Computed values

Calculations on trigonal Ni<sub>2</sub>PdIn<sub>2</sub> intermetallic (P3m1) with DFT (r2SCAN) yield a formation enthalpy of -0.21 eV atom⁻¹.
Calculations on Ga4S4SeTe (C2/m) (at 12 GPa) with DFT-PBEsol yield a longest Se–neighbour distance in the first coordination sphere of 2.901 Å and a volume change of -12.22 %.
Calculations on tetragonal CaTiIrAl intermetallic (P4/nmm) with DFT (LDA) (remark: doubtful: the average over energy may be far from the value at the Fermi level itself, and can even change the other way) yield a DOS within ~0.2 eV of E<sub>F</sub> of 0.331 states/eV per atom.
With r²SCAN+rVV10, we obtain for C6Al2Cl10N2S4 (P-1) (at 3 GPa) a calculated minimum direct band gap of 1.009 eV.
Calculations on orthorhombic Co<sub>4</sub>PtNiAl<sub>2</sub> intermetallic (Cmmm) with MACE-MPA-0 (machine-learned potential) yield a frequency of the lowest Γ-point optical mode (negative values denote imaginary frequencies) of 51.97 cm⁻¹.
With PET-MAD-S 1.6 (machine-learned potential), we obtain for orthorhombic silver aluminum fluoride Ag<sub>3</sub>AlF<sub>8</sub> (C222) (+2% [100] uniaxial strain) an atomic volume of 15.3 Å³/atom.
Calculations on CaMgS2 (Pmmn) with DFT (LDA) yield a hole effective mass m<sub>h</sub>* harmonically averaged over directions of 0.561 m0.
Calculations on orthorhombic Pt<sub>5</sub>Al<sub>6</sub> intermetallic (Immm) with hybrid DFT (HSE06) yield a calculated E<sub>gap</sub> of 0.00 eV.